Calculated properties

formula & system & method & remark & projectile–nearest-atom separation at 39.7 fs [Å] & projectile–nearest-atom separation at 60.7 fs [Å] & projectile–nearest-atom separation at 102.2 fs [Å] & projectile–nearest-atom separation at 140.7 fs [Å] & projectile–nearest-atom separation at 176.7 fs [Å] & projectile–nearest-atom separation at 218.7 fs [Å] \\
\hline
rearranged form of amorphous SiO2 with F & one impact of a neutral 25 eV Cl atom, θ = 0° from the surface normal, impact parameter b = 0.56 Å (F, depth 1.4 Å) and 0.92 Å (Si, depth 2.3 Å), T$_{slab}$ = 0 K, depth = 0 at the topmost host atom, negative above & r2SCAN molecular dynamics & one trajectory, not a mean; a learned potential made the glass & 1.90 & 2.47 & 2.25 & 2.24 & 2.01 & 2.09 \\